Calculations on trigonal calcium magnesium zinc arsenide (CaMgZnAs2) in P3m1, #156 (temperature: 900, bands: hse06, doping: 20) with Boltzmann transport at a constant relaxation time (r²SCAN's bands fitted to HSE06's, with spin-orbit coupling) yield a p-type Seebeck coefficient S (CRTA, p = 10²⁰ cm⁻³, T = 900 K) of 217 uV/K, a p-type conductivity mass at 900 K and a doping level of 10²⁰ cm⁻³ of 0.57 m_e, a Nv*K* for holes (p = 10²⁰ cm⁻³, T = 900 K) of 1.6, a p-type power factor maximised over carrier concentration at 900 K for a 10 fs scattering time of 34.0 μW/(cm K²), a peak thermoelectric power factor (PF) for holes along the most favourable axis at 900 K with a constant relaxation time of 10 fs of 34.3 μW/(cm K²) and a ratio of the maximum p-type power factor along the best axis to the worst-axis power factor at the same carrier concentration and 900 K of 1.0.

Calculations on orthorhombic cadmium beryllium selenide (CdBe2Se3) in Cmc2_1, #36 (temperature: 900, bands: hse06, doping: 20) with Boltzmann transport at a constant relaxation time (r²SCAN's bands fitted to HSE06's, with spin-orbit coupling) yield a p-type Seebeck coefficient S (CRTA, p = 10²⁰ cm⁻³, T = 900 K) of 250 uV/K, a p-type conductivity mass at 900 K and a doping level of 10²⁰ cm⁻³ of 0.89 m_e, a Nv*K* for holes (p = 10²⁰ cm⁻³, T = 900 K) of 1.3, a p-type power factor maximised over carrier concentration at 900 K for a 10 fs scattering time of 26.4 μW/(cm K²), a peak thermoelectric power factor (PF) for holes along the most favourable axis at 900 K with a constant relaxation time of 10 fs of 31.0 μW/(cm K²) and a ratio of the maximum p-type power factor along the best axis to the worst-axis power factor at the same carrier concentration and 900 K of 1.4.